DFT results

compound; symmetry; system; theory; result
Li6O2BrCl; P4/mmm; 1 + 1 superlattice; LDA; volume per atom 11 A^3/atom
InAlPAs; Pm, monoclinic; -; MS2; directional harmonic mean hole mass ⟨1/mh*⟩⁻¹ 0.208 m_0